Within r2SCAN, Ir2NiGe (space group Fmmm) is found to have a DOS at E_F of 0.66 per eV per atom.